DFT results

At the rev-vdW-DF2 level, Ti(NH3)Br4/TiN(100) with mixed N/Ti termination shows a nearest surface N distance from adsorbate Ti of 2.07 Å, a shortest bond from adsorbate Ti to surface Ti of 3.10 Å, a nearest surface Ti distance from adsorbate Br of 2.65 Å, a maximum Ti-Br bond length within the adsorbate of 2.59 Å, a length of the Ti–N bond in the adsorbed state of 2.31 Å and a length of the N–H bond in the adsorbed state of 1.02 Å.